Simulation summary

Within PBEsol, ferroelectric LiTaO3 (R3c) (+0.75% biaxial strain in the (0001) plane) is found to have a minimum optical phonon frequency ω<sub>min</sub> at the Γ point (imaginary modes negative) of 137.4 cm^-1.
WSiC2 (Pm) was studied in SevenNet-l3i5 (machine-learned potential), where its minimum optical phonon frequency ω<sub>min</sub> at the Γ point (imaginary modes negative) equals 44.13 cm^-1.
Within r²SCAN, ordered PbS<sub>0.25</sub>Se<sub>0.75</sub> (P4/mmm) (under uniaxial strain of -1.5% in the [001] direction) is found to have a minimum optical phonon frequency ω<sub>min</sub> at the Γ point (imaginary modes negative) of -42.66 cm^-1.
Within LDA, ReSTe (R3m) is found to have a minimum optical phonon frequency ω<sub>min</sub> at the Γ point (imaginary modes negative) of 106.3 cm^-1.
TiO<sub>2</sub> (P4<sub>2</sub>/nmc) (keeping the HfO<sub>2</sub> lattice) was studied in BLYP, where its minimum optical phonon frequency ω<sub>min</sub> at the Γ point (imaginary modes negative) equals -177.2 cm^-1.
Within SevenNet-l3i5 (machine-learned potential), LaGeNO<sub>2</sub> (I2<sub>1</sub>2<sub>1</sub>2<sub>1</sub>) is found to have a minimum optical phonon frequency ω<sub>min</sub> at the Γ point (imaginary modes negative) of -194.1 cm^-1.
Within PBEsol, B20 RuGe (P213) (-0.75% biaxial strain in the (001) plane) is found to have a minimum optical phonon frequency ω<sub>min</sub> at the Γ point (imaginary modes negative) of 116.8 cm^-1.
La2YScO6 (P3m1) was studied in PBE, where its minimum optical phonon frequency ω<sub>min</sub> at the Γ point (imaginary modes negative) equals 59.77 cm^-1, its direction-averaged optical dielectric constant equals 4.788, its directionally averaged long-wavelength refractive index equals 2.188 and its optical birefringence (extraordinary minus ordinary) equals -0.056.
ordered Hf<sub>0.5</sub>Ti<sub>0.5</sub>N (P4/mmm) (under uniaxial strain of +1.6% in the [110] direction) was studied in PBEsol, where its minimum optical phonon frequency ω<sub>min</sub> at the Γ point (imaginary modes negative) equals 196.7 cm^-1.
Within rev-vdW-DF2, β-InSe (P63/mmc) is found to have a minimum optical phonon frequency ω<sub>min</sub> at the Γ point (imaginary modes negative) of 10.77 cm^-1.
GeSiC2 (P-6m2) was studied in LDA, where its minimum optical phonon frequency ω<sub>min</sub> at the Γ point (imaginary modes negative) equals 48.10 cm^-1.
Within MACE-MPA-0 (machine-learned potential), CdPb<sub>2</sub>Te<sub>3</sub> (P-3m1) is found to have a minimum optical phonon frequency ω<sub>min</sub> at the Γ point (imaginary modes negative) of 32.65 cm^-1.